Calculated properties

Formula  Symmetry  Functional  Remark  Result  experimental value
hexagonal CsCaI3  P63/mmc  r2SCAN+rVV10  -  effective hole mass mh* along the direction of largest mass 2.31 m_e; separation ΔE between the top valence band and the next lower band at the hole band edge 0.11 eV; minimum interband spacing to the next-higher band over near-edge electron states 0.75 eV; closest approach in energy of the top valence band to the next lower band around the VBM 0.02 eV; abs(Ec↑ − Ec↓) 0.00 eV; absolute VBM offset between spin channels 0.00 eV  -
RbNbOI4  C2  r2SCAN  -  effective hole mass mh* along the direction of largest mass 12.9 m_e; separation ΔE between the top valence band and the next lower band at the hole band edge 0.34 eV; minimum interband spacing to the next-higher band over near-edge electron states 0.83 eV; closest approach in energy of the top valence band to the next lower band around the VBM 0.14 eV; average in-plane electron effective mass (r2SCAN) 1.46 m_e  -
orthorhombic Ca3In2P4  Pnnm  r2SCAN+rVV10  -  effective hole mass mh* along the direction of largest mass 0.83 m_e; separation ΔE between the top valence band and the next lower band at the hole band edge 0.16 eV; minimum interband spacing to the next-higher band over near-edge electron states 0.00 eV; closest approach in energy of the top valence band to the next lower band around the VBM 0.08 eV; abs(Ec↑ − Ec↓) 0.00 eV; absolute VBM offset between spin channels 0.00 eV  -
Li2Ge4O9  Pca21  r2SCAN  -  effective hole mass mh* along the direction of largest mass 9.04 m_e; separation ΔE between the top valence band and the next lower band at the hole band edge 0.08 eV; minimum interband spacing to the next-higher band over near-edge electron states 0.57 eV; closest approach in energy of the top valence band to the next lower band around the VBM 0.00 eV; abs(Ec↑ − Ec↓) 0.00 eV; absolute VBM offset between spin channels 0.00 eV  -
tetragonal Mg4ZnO5  I4/mmm  a calculation of effective masses (r2SCAN on HSE06's structure, without spin-orbit coupling)  or more  effective hole mass mh* along the direction of largest mass 50 m_e  -
rhombohedral KSnSb  R-3m  r2SCAN+rVV10  -  effective hole mass mh* along the direction of largest mass 1.52 m_e; separation ΔE between the top valence band and the next lower band at the hole band edge 0.53 eV; minimum interband spacing to the next-higher band over near-edge electron states 0.45 eV; closest approach in energy of the top valence band to the next lower band around the VBM 0.43 eV; heavier-carrier mean m* 0.35 m_e; contrast between electron and hole directions 25.0  -
rhombohedral Mn5Se4S  R-3m  r2SCAN+rVV10  -  effective hole mass mh* along the direction of largest mass 1.00 m_e; separation ΔE between the top valence band and the next lower band at the hole band edge 0.00 eV; minimum interband spacing to the next-higher band over near-edge electron states 0.00 eV; closest approach in energy of the top valence band to the next lower band around the VBM 0.00 eV  -
tetragonal KMnP  P4/nmm  r2SCAN+rVV10  or more  effective hole mass mh* along the direction of largest mass 50 m_e  -
γ-LiBO2  -  r2SCAN  -  effective hole mass mh* along the direction of largest mass 2.015 m_e; separation ΔE between the top valence band and the next lower band at the hole band edge 0.28 eV  -
Li2BaSrSb2  P63/mmc  r2SCAN+rVV10  -  effective hole mass mh* along the direction of largest mass 1.59 m_e; separation ΔE between the top valence band and the next lower band at the hole band edge 0.25 eV; minimum interband spacing to the next-higher band over near-edge electron states 0.00 eV; closest approach in energy of the top valence band to the next lower band around the VBM 0.17 eV; heavier-carrier mean m* 0.69 m_e; contrast between electron and hole directions 59.7  -
Mn2SeS  R-3m  r2SCAN+rVV10  -  effective hole mass mh* along the direction of largest mass 0.76 m_e; separation ΔE between the top valence band and the next lower band at the hole band edge 0.00 eV; minimum interband spacing to the next-higher band over near-edge electron states 0.63 eV; closest approach in energy of the top valence band to the next lower band around the VBM 0.00 eV  -
hexagonal Ga3O3(BO3)  P63/m  r2SCAN  -  effective hole mass mh* along the direction of largest mass 8.37 m_e; separation ΔE between the top valence band and the next lower band at the hole band edge 0.16 eV; minimum interband spacing to the next-higher band over near-edge electron states 2.49 eV; closest approach in energy of the top valence band to the next lower band around the VBM 0.01 eV; abs(Ec↑ − Ec↓) 0.00 eV; absolute VBM offset between spin channels 0.00 eV  -
tetragonal HgZnGeSe4  I-4  r2SCAN+rVV10  -  effective hole mass mh* along the direction of largest mass 0.86 m_e; separation ΔE between the top valence band and the next lower band at the hole band edge 0.00 eV; minimum interband spacing to the next-higher band over near-edge electron states 1.28 eV; closest approach in energy of the top valence band to the next lower band around the VBM 0.00 eV; heaviest directional mass among electrons and holes 0.86 m_e  -
orthorhombic ZnGaON  Pmc21  r2SCAN  -  effective hole mass mh* along the direction of largest mass 25.82 m_e; hole DOS mass 3.19 m_e; separation ΔE between the top valence band and the next lower band at the hole band edge 0.31 eV; closest approach in energy of the top valence band to the next lower band around the VBM 0.08 eV; heavier-carrier mean m* 1.01 m_e  -
monoclinic Ag2Hg7P8Br6  C2/m  r2SCAN  -  effective hole mass mh* along the direction of largest mass 1.55 m_e; separation ΔE between the top valence band and the next lower band at the hole band edge 0.97 eV; minimum interband spacing to the next-higher band over near-edge electron states 0.68 eV; closest approach in energy of the top valence band to the next lower band around the VBM 0.46 eV; abs(Ec↑ − Ec↓) 0.00 eV; absolute VBM offset between spin channels 0.00 eV  -
hexagonal GaSiAsS  P-6m2  r2SCAN+rVV10  -  effective hole mass mh* along the direction of largest mass 1.76 m_e; separation ΔE between the top valence band and the next lower band at the hole band edge 0.46 eV; minimum interband spacing to the next-higher band over near-edge electron states 0.26 eV; closest approach in energy of the top valence band to the next lower band around the VBM 0.36 eV; average in-plane mh* 1.76 m_e  -
tetragonal RbLi2AsS4  I-42m  r2SCAN  -  effective hole mass mh* along the direction of largest mass 2.90 m_e; separation ΔE between the top valence band and the next lower band at the hole band edge 0.04 eV; minimum vertical separation between the two lowest conduction bands near the CBM 2.13 eV; closest approach in energy of the top valence band to the next lower band around the VBM 0.00 eV; abs(Ec↑ − Ec↓) 0.00 eV; absolute VBM offset between spin channels 0.00 eV  -
orthorhombic CaZn2AsP  Pnma  r2SCAN  -  effective hole mass mh* along the direction of largest mass 2.95 m_e; separation ΔE between the top valence band and the next lower band at the hole band edge 0.16 eV; minimum interband spacing to the next-higher band over near-edge electron states 0.00 eV; closest approach in energy of the top valence band to the next lower band around the VBM 0.06 eV; heavier-carrier mean m* 0.40 m_e  -
orthorhombic Rb2PbO3  Cmc21  a calculation of effective masses (r2SCAN on HSE06's structure, without spin-orbit coupling)  or more  effective hole mass mh* along the direction of largest mass 50 m_e  -
tetragonal NaMn2SbSe  I4mm  r2SCAN  -  effective hole mass mh* along the direction of largest mass 23.62 m_e; separation ΔE between the top valence band and the next lower band at the hole band edge 0.62 eV; minimum interband spacing to the next-higher band over near-edge electron states 0.13 eV; closest approach in energy of the top valence band to the next lower band around the VBM 0.52 eV  -
rhombohedral GeTe  -  r2SCAN+rVV10  -  effective hole mass mh* along the direction of largest mass 0.21 m_e; separation ΔE between the top valence band and the next lower band at the hole band edge 1.61 eV; minimum interband spacing to the next-higher band over near-edge electron states 0.23 eV; closest approach in energy of the top valence band to the next lower band around the VBM 1.48 eV; valence-band complexity factor 11.4  hole mass = 0.3 m_e (2e+20 carriers per cm³, density-of-states)
AgHg2AsBr2  Pna21  r2SCAN  -  effective hole mass mh* along the direction of largest mass 4.01 m_e; separation ΔE between the top valence band and the next lower band at the hole band edge 0.31 eV; minimum interband spacing to the next-higher band over near-edge electron states 1.37 eV; closest approach in energy of the top valence band to the next lower band around the VBM 0.00 eV; abs(Ec↑ − Ec↓) 0.00 eV; absolute VBM offset between spin channels 0.00 eV  -
tetragonal PbTiO3  -  a calculation of effective masses (r2SCAN on HSE06's structure, without spin-orbit coupling)  -  effective hole mass mh* along the direction of largest mass 1.04 m_e; separation ΔE between the top valence band and the next lower band at the hole band edge 2.45 eV; minimum interband spacing to the next-higher band over near-edge electron states 0.88 eV; closest approach in energy of the top valence band to the next lower band around the VBM 2.17 eV  -
tetragonal TlInSe2  I4/mcm  r2SCAN+rVV10  -  effective hole mass mh* along the direction of largest mass 1.64 m_e; separation ΔE between the top valence band and the next lower band at the hole band edge 0.98 eV; minimum interband spacing to the next-higher band over near-edge electron states 1.43 eV; closest approach in energy of the top valence band to the next lower band around the VBM 0.93 eV; limited DOS effective mass of electrons 0.43 m_e  -
tetragonal Na2HgO2  I4/mmm  r2SCAN+rVV10  -  effective hole mass mh* along the direction of largest mass 3.76 m_e; separation ΔE between the top valence band and the next lower band at the hole band edge 0.00 eV; minimum interband spacing to the next-higher band over near-edge electron states 2.31 eV; closest approach in energy of the top valence band to the next lower band around the VBM 0.00 eV; abs(Ec↑ − Ec↓) 0.00 eV; absolute VBM offset between spin channels 0.00 eV  -
tetragonal RbHg2AsBr2  P-4m2  r2SCAN+rVV10  or more  effective hole mass mh* along the direction of largest mass 50 m_e  -
trigonal CaIr2P2  P3221  r2SCAN+rVV10  -  effective hole mass mh* along the direction of largest mass 1.20 m_e; separation ΔE between the top valence band and the next lower band at the hole band edge 0.44 eV; minimum interband spacing to the next-higher band over near-edge electron states 0.15 eV; closest approach in energy of the top valence band to the next lower band around the VBM 0.20 eV; heavier-carrier mean m* 1.05 m_e; contrast between electron and hole directions 1.4  -
cubic Hg3Se2Cl2  I213  r2SCAN+rVV10  -  effective hole mass mh* along the direction of largest mass 2.02 m_e; separation ΔE between the top valence band and the next lower band at the hole band edge 0.09 eV; minimum interband spacing to the next-higher band over near-edge electron states 0.59 eV; closest approach in energy of the top valence band to the next lower band around the VBM 0.00 eV; heavier-carrier mean m* 2.02 m_e  -
BaAgP  P63/mmc  r2SCAN+rVV10  -  effective hole mass mh* along the direction of largest mass 0.948 m_e; separation ΔE between the top valence band and the next lower band at the hole band edge 0.00 eV; limited DOS effective mass of electrons 1.11 m_e  -
In3P2SBr  Pmn21  r2SCAN+rVV10  or more  effective hole mass mh* along the direction of largest mass 50 m_e  -
cubic NaTaO3  -  r2SCAN+rVV10  -  effective hole mass mh* along the direction of largest mass 1.932 m_e; separation ΔE between the top valence band and the next lower band at the hole band edge 0.00 eV; conduction-band complexity factor 9.9  -
BaSe2  C2/c  r2SCAN+rVV10  -  effective hole mass mh* along the direction of largest mass 7.93 m_e; separation ΔE between the top valence band and the next lower band at the hole band edge 0.23 eV; minimum interband spacing to the next-higher band over near-edge electron states 0.16 eV; closest approach in energy of the top valence band to the next lower band around the VBM 0.18 eV; abs(Ec↑ − Ec↓) 0.00 eV; absolute VBM offset between spin channels 0.00 eV  -